First-principles data

When the reaction O-[C4H12NSi]* + Ru(EtCp)2 → O-Ru(EtCp)* + [C4H12NSi]EtCp (Ru(EtCp)2 = bis(ethylcyclopentadienyl)ruthenium) at a full inhibitor layer of bis(dimethylamino)dimethylsilane (bound by SiMe2(NMe2)2 + H* → SiC4H12N* + C2H7N; 0.7 per nm²) on SiOCH model surface of methylated a-SiO2 (2.8 Si-CH3/nm², 1.4 OH/nm²) (lateral cell area: 1.45 nm²) is calculated with optB88-vdW//r2SCAN+rVV10 (remark: not checked against measurements; a higher saddle may lie on the way; from a constrained structure, not a true saddle; one patch of a glass that a learned potential made; the slab may have a lower form), the transition-state energy (relative to the separated reactants) is 2.84 eV and the activation barrier (from the adsorbed state) is 3.86 eV.